DFT results

X1-lanthanum oxyorthosilicate, Fe on the Si site, site fraction 1/4
functional: DSH
calculated width of the largest electronic gap close to E_F: 3.517 eV
calculated energy separation between the highest filled and lowest empty states: 3.517 eV
total magnetic moment per cell: 4 Bohr magnetons
maximum atom-resolved spin moment: 3.684 Bohr magnetons
experiment: La2SiO5 (P21/c): optical gap = 4.94 eV (undoped, indirect Tauc plot, diffuse reflectance)